| formula | space group | case | theory | result |
|---|---|---|---|---|
| Ti3TaNb | C2/m | - | DFT (r2SCAN) | net spin moment 0.00 μB/atom |
| NpInNa2Cl6 | R3 | 237Np Mössbauer effect | DFT (r2SCAN) | Np isomer shift relative to NpAl2 30 mm/s |
| LaY3Pt8 | P3m1 | - | DFT (r2SCAN) | absorptive part of the interband relative permittivity at 3 eV 16; absorptive part of the interband relative permittivity at 5 eV 7.2 |
| Ga3PtSc2 | Pmm2 | - | DFT (r2SCAN) | Sc 3d orbital occupancy per atom 1.8; Sc 3d-band center vs. EF (occupied states) -2.25 eV; Pt 5d orbital occupancy per atom 9.0; Pt 5d-band center vs. EF (occupied states) -3.78 eV; Ga 4s orbital occupancy per atom 1.1; Ga 4s-band center vs. EF (occupied states) -7.18 eV |
| Th2PdSe4 | Fdd2 | - | r2SCAN+rVV10 | average Bader volume per Pd atom 21.2 Å^3; average Bader volume per Th atom 21.1 Å^3; average Bader volume per Se atom 28.6 Å^3 |
| Heusler-type Mn3Si | - | - | DFT (r2SCAN) | log-log slope of magnetic moment versus volume 1.64; bulk modulus −V(∂P/∂V) 197 GPa |
| AuGeBi | C2 | - | hybrid DFT (HSE06) | computed E_gap 0.00 eV |
| V2TaP | Cmcm | - | DFT (r2SCAN) | product of resistivity and electron mean free path along the least favourable axis 16.4 ×10⁻¹⁶ Ω m² |